Calculated properties

Within rev-vdW-DF2, CoCl on Co/Si-terminated CoSi(100) in the presence of preadsorbed silicon (13.7 × 10¹⁴ atoms/cm²) (1.17 nm² cell) (remark: this method missed its lab check on clean surfaces; the surface itself rearranges; the layer rearranges into a higher form than its reference, and a lower one may exist) is found to have a formation energy relative to Co(s), HCl(g) and H$_2$(g) of -1.66 eV and a change in E$_{ads}$ with respect to the pristine surface (positive = less strongly bound) of -0.83 eV.
Within DD-PBE0 on HSE06 geometries, the nitrogen interstitial in ZnO (charge 0, spin 1/2, about Cs symmetry, nucleus: O with 4 Zn at 1.95 to 1.99 Å, 3.75 Å from the atom with the most spin, mean of 2 alike) is found to have an isotropic hyperfine parameter a for ¹⁷O of -3.48 MHz, a ¹⁷O anisotropic HFCC A$_{aniso}$ (A∥ = A$_{iso}$ + 2A_aniso) of -1.03 MHz, a quadrupolar coupling constant χ of oxygen-17 of 1.28 MHz and a ∫(ρ↑ − ρ↓) dV over the atom's Voronoi cell of 0.005 electrons.
Within rev-vdW-DF2, an ordered monolayer of the sulfonic acid C4H10O3S (R-SO3H → RSO3* + H*, R = butyl, H* on a surface anion) on bare tetragonal SrTiO3(001), TiO2-ended (4.95 molecules per nm², 3 per cell) is found to have a count of tail torsion angles in the gauche state of 0 per cell, an average number of bonds to the surface of 1.33 per molecule and an average length of the bonds between the molecule's oxygen and surface titanium of 2.00 angstrom.
a bilayer of GaSe-type GaInS2 (S-Ga-In-S from the bottom) on HfSe2 in AbC AccA stacking (sites lettered from the bottom, anions in capitals, strained to a common lattice) was studied in HSE06 on r2SCAN+rVV10 geometries (remark: not checked against measurements), where its valence band maximum at the Γ point with respect to the top-surface vacuum level equals -6.448 eV, its VBM weight on layer 1 from the bottom equals 100 %, its VBM weight on layer 2 from the bottom equals 0.00 %, its CB edge position (M point) vs. top vacuum level equals -5.251 eV, its projected weight of the lowest-energy conduction band state on layer 1 from the bottom equals 99 % and its projected weight of the lowest-energy conduction band state on layer 2 from the bottom equals 1 %.
Within ωB97M-V/SMD//B3LYP-D4, aqueous-phase scission of the silicon–oxygen bond in SiF$_3$-OSiH$_3$ (a molecular model for SiO$_2$) by H$_3$PO$_4$ (no further explicit waters, etchant at 1 mol/L, associative path) (remark: this method missed its lab check) is found to have an E$_{elec}$(RC) rel. to isolated reactants of -29.9 kJ mol⁻¹, an electronic energy of the first transition state (Si-O bond formation) relative to the separated reactants of -29.5 kJ mol⁻¹, an electronic energy of the first intermediate (adduct) relative to the separated reactants of -35.2 kJ mol⁻¹, a second-step (H transfer) transition-state electronic energy relative to the reactants at infinite separation of -2.2 kJ mol⁻¹, an E$_{el}$(INT2, adduct) − E$_{el}$(separated reactants) of -9.0 kJ mol⁻¹ and an electronic energy of TS3 (Si-O bond cleavage) relative to the separated reactants of 1.3 kJ mol⁻¹.
a regular As-As bond with an added S atom near the Al$_2$O$_3$/As-terminated In$_{0.5}$Ga$_{0.5}$As(001) interface (1.2 Å into the In0.5Ga0.5As from interface 1, the upper As-terminated (001) face of In0.5Ga0.5As against Al2O3) was studied in r2SCAN (remark: one site in one model; one charge is only metastable; the passivant doesn't stay bonded at the defect; includes a wider rearrangement of the stack; the same calculation in HSE06 missed its lab check), where its Fermi level position above the In$_{0.5}$Ga$_{0.5}$As VBM where the stable charge state changes between +2 and +1 equals -0.37 eV, its Fermi level position above the In$_{0.5}$Ga$_{0.5}$As VBM where the stable charge state changes between 0 and -1 equals 0.93 eV and its Fermi level position above the In$_{0.5}$Ga$_{0.5}$As VBM where the stable charge state changes between 0 and -2 equals 0.70 eV.
Within HSE06 ΔSCF on r2SCAN geometries, a Ga atom (neighbours O at 1.81, 1.84 and 1.87 Å; H at 1.60 Å; nearest metal Ga at 3.04 Å; 1.6 Å from the defect) at an O vacancy holding two H (charge +2; as one H on metal and a hydroxyl; the missing O was bonded to 3 Ga; nearest metals Ga at 1.8 Å, Ga at 1.9 Å, Ga at 2.3 Å, Ga at 3.0 Å and Ga at 3.7 Å) in Ga$_2$O$_3$ (amorphous) (remark: not checked against measurements; a learned potential made the glass; without the cell's charged background, about 0.2 eV higher per unit of positive charge) is found to have a Ga 2p binding energy relative to the average for gallium in the defect-free film of 0.49 eV.
A substitutional magnesium impurity at the aluminum site complexed with a substitutional lithium impurity at the aluminum site in AlN (in its lowest form at each charge) was studied in r2SCAN (remark: the spin is unsure; not checked against measurements), where its Ω$_{rel}$ at q = 0 equals 8.8 Å³, its dE_f/dε for biaxial strain in the (001) plane, tension positive, q = 0 equals -238 meV/%, its dE_f/dε for uniaxial stress ∥ [100] (ε > 0 in tension, q = 0, min. over orientations) equals -86 meV/% and its dE_f/dε for uniaxial stress ∥ [100] (ε > 0 in tension, q = 0, max. over orientations) equals -82 meV/%.